r2SCAN predicts that Ni3P-type Ta₃Ge (101) (Ge-terminated, with Ta and Ta beneath) has an E_vac − E_F of 4.21 eV.